With ωB97M-V/SMD//B3LYP-D4, we obtain for the second intermediate in the aqueous cleavage of the Ge-Ge bond of GeH3-GeH3 (a cluster model of germanium) by F⁻ (3 further explicit waters, etchant at 1 mol/L, direct path with no adduct; at this point: with the bond broken and a new group on the center) an intrinsic atomic orbital (IAO) charge on the Ge center of 0.86 e and a charge of the departing Ge atom in the intrinsic atomic orbital basis of -0.40 e. Calculations on the third transition state in the aqueous cleavage of the Ge-Ge bond of GeH2(OH)-GeH3 (a cluster model of germanium) by HF (3 further explicit waters, etchant at 1 mol/L, associative path; at this point: 2 H transfers) with ωB97M-V/SMD//B3LYP-D4 yield an intrinsic atomic orbital (IAO) charge on the Ge center of 1.27 e and a charge of the departing Ge atom in the intrinsic atomic orbital basis of -0.36 e. Calculations on the third transition state of the Ge-Sn bond rupture mechanism in the wet etching of GeSn by aqueous OH⁻ (cluster model Ge(OH)3-SnH3) (3 further explicit waters, etchant at 1 mol/L, associative path; at this point: H transfer) with ωB97M-V/SMD//B3LYP-D4 yield an intrinsic atomic orbital (IAO) charge on the Ge center of 1.73 e and a charge of the departing Sn atom in the intrinsic atomic orbital basis of 0.23 e. With ωB97M-V/SMD//B3LYP-D4, we obtain for the intermediate in the aqueous cleavage of the Ge-Ge bond of GeH2(OH)-GeH3 (a cluster model of germanium) by water (3 further explicit waters, in pure water, direct path with no adduct; at this point: with the bond broken and a new group on the center) an intrinsic atomic orbital (IAO) charge on the Ge center of 1.18 e and a charge of the departing Ge atom in the intrinsic atomic orbital basis of -0.36 e.